{"formula": "TiMoSeTe3", "sg": "P3m1", "xc": "SCAN", "computed width of the largest electronic gap close to E_F [eV]": 0.203, "computed HOMO-LUMO gap [eV]": 0.000}
{"formula": "barium titanium oxide (BaTiO3)", "sg": "Amm2", "case": "N at the O position (next to 2 Ti), substitution level 1/18", "xc": "DFT-PBE", "total spin magnetic moment of the cell [Bohr magnetons]": 1, "maximum local spin moment [Bohr magnetons]": 0.568}
{"formula": "β-AlGaO3", "xc": "MACE-MPA-0 (machine-learned potential)", "E_form [eV per atom]": -2.60}
{"formula": "InGa3As4", "sg": "Cm", "case": "(010) surface, 8.3 Å film", "xc": "revTPSS", "E_vac − E_VBM [eV]": 5.18}
{"formula": "Ga2TeSe", "sg": "P3m1", "case": "sheet, 3 layers", "xc": "PET-OMat-S+D3(BJ) (machine-learned potential)", "energy of cleavage [J/m2]": 0.32}
{"formula": "rutile GeO2", "sg": "P4_2/mnm", "case": "(100) face, d_slab = 6.6 Å", "xc": "PBE+D3", "CBM depth below vacuum [eV]": 6.05}
{"formula": "GaAlP2", "sg": "P3m1", "case": "(11-20) surface, 7.8 Å film", "xc": "DFT (LDA)", "CBM depth below vacuum [eV]": 4.19}
{"formula": "GeSi4Sn", "sg": "Cm", "case": "(010) face, H-terminated 4.0 Å slab", "xc": "DFT-PBEsol", "CBM depth below vacuum [eV]": 3.04}
{"formula": "aluminum scandium nitride (AlSc2N3)", "sg": "I4/mmm", "case": "(001) face, d_slab = 13.1 Å", "xc": "DFT-PBEsol", "remark": "doubtful: it includes the strain energy of another functional's geometry", "surface energy σ [J/m2]": 1.18}
{"formula": "TiW2", "sg": "C2/m", "case": "(001) surface, 9.0 Å film", "xc": "DFT (LDA)", "mean density of states in a window of roughly ±0.2 eV centred on E_F [states/eV per atom]": 1.011}
{"formula": "Y2PtZn", "sg": "P4/mmm", "case": "(110) surface, 10.1 Å film", "xc": "DFT-PBE", "average nearest-neighbor distance [Å]": 2.921, "slab thickness d between the centres of the outermost atoms [Å]": 7.555, "minimum distance between any two atoms [Å]": 2.851}
{"formula": "barium strontium titanium oxide (BaSr2Ti3O9)", "sg": "P-3m1", "xc": "DFT-PBE", "remark": "doubtful: it includes the strain energy of another functional's geometry", "ΔH_mix relative to BaTiO3 (Pm-3m) and SrTiO3 (Pm-3m) [meV atom⁻¹]": 3.898}
{"formula": "cadmium mercury zinc sulfide (CdHgZnS3)", "sg": "P3m1", "xc": "Stillinger-Weber (force field)", "modulus of rigidity (Hill average) [GPa]": 32.73, "polycrystalline Young's modulus (Hill) [GPa]": 86.00, "C11 [GPa]": 127.5, "C12 [GPa]": 53.31, "C13 [GPa]": 50.87, "C33 [GPa]": 127.8}
{"formula": "aluminum gallium arsenide (AlGa5As6)", "sg": "P31m", "xc": "PET-OMAD-S (machine-learned potential)", "maximum phonon frequency at Γ (simulation cell) [cm^-1]": 338.1, "ΔH_mix relative to GaAs (P63mc) and AlAs (P63mc) [meV atom⁻¹]": 2.223}
{"formula": "S3Te", "sg": "Im-3m", "case": "I at the Te position, substitution level 1/8", "xc": "PET-OMAD-S (machine-learned potential)", "substitutional energy [eV]": 0.67}
{"formula": "Cr3MoFeCoB4", "sg": "Pm", "xc": "DFT-PBE", "mean density of states in a window of roughly ±0.4 eV centred on E_F [states/eV per atom]": 0.839, "spin polarization near E_F [%]": -2.82, "maximum local spin moment [Bohr magnetons]": 1.652, "ΔH_mix relative to Mo4FeCoB4 (P4/m) and Cr4FeCoB4 (P4/m) [meV atom⁻¹]": 18.73}
{"formula": "L10 MnGa", "sg": "P4/mmm", "case": "(101) surface, 8.7 Å film", "xc": "DFT-PBE", "surface energy σ [J/m2]": 1.29}
{"formula": "C2PbSi", "sg": "R3m", "case": "(11-20) face, d_slab = 5.1 Å", "xc": "PBE+D3", "computed energy gap [eV]": 0.00}
{"formula": "magnesium zinc oxide (Mg5ZnO6)", "sg": "C2/m", "case": "(100) face, d_slab = 9.0 Å", "xc": "PW91", "E_vac − E_VBM [eV]": 4.21}
{"formula": "epsilon-Au3In", "case": "(100) face, d_slab = 4.7 Å", "xc": "DFT-PBEsol", "remark": "doubtful: it includes the strain energy of another functional's geometry", "surface energy σ [J/m2]": 1.01}
{"formula": "B1 NSc", "case": "(001) face, d_slab = 6.8 Å", "xc": "DFT (LDA)", "E_vac − E_VBM [eV]": 3.93}
{"formula": "Al6As3P2Sb", "sg": "Cm", "xc": "DFT-PBEsol", "remark": "doubtful", "directionally averaged hole effective mass (harmonic mean) [m0]": 0.264}
{"formula": "Ti6GaPb", "sg": "P-6m2", "case": "neutral Pb-on-Ti antisite (site 2 of 2), 24-atom cell, from the pure elements", "xc": "PET-MAD-S 1.6 (machine-learned potential)", "defect formation enthalpy ΔH_f [eV]": 1.25}
{"formula": "BrClLi8P2", "sg": "P2/m", "case": "neutral antisite Cl on the P sublattice (site 2 of 2), 24-atom cell, μ_i = μ_i(pure element)", "xc": "WC", "remark": "doubtful: it includes the strain energy of another functional's geometry", "defect formation enthalpy ΔH_f [eV]": -0.02}